Computed values

double perovskite Sr2AlNbO6 by DFT (r2SCAN) -> G 115 GPa, Young's modulus 286 GPa
CuAs [P63/mmc, hexagonal], (20-21) surface plane by DFT (r2SCAN) -> γ_surf 0.6 J/m2
Zr3WN6 [Cmc21] by hybrid DFT (HSE06) -> calculated minimum direct energy gap 2.90 eV
CuV5O12 [C2, monoclinic] by r2SCAN+U with independent particles and r2SCAN+U's gap, where absorption reaches 1 per μm -> optical absorption edge taken at α = 1 μm⁻¹ 0.82 eV
Mg2In2Se4S [P-3m1, trigonal] by Boltzmann equation in r2SCAN+rVV10 -> relative coherence contribution to the lattice thermal conductivity at 300 K (BTE, r2SCAN) 6.40 %, r2SCAN Boltzmann-equation mean phonon linewidth relative to frequency at 300 K 5.55 %
CoSb(PO4)2 [P-1, triclinic] by r2SCAN+U+rVV10 -> formation energy per atom -2.0 eV/atom
CaFe2O4-type SrIn2O4 by HSE06 with spin-orbit coupling where it matters, at 300 K -> density of states effective mass of holes calculated with the HSE06 hybrid functional 12.70 m_e
Sr5Si7 [Cmcm], no spin by r2SCAN+rVV10 -> average volume per atom 25 Å^3/atom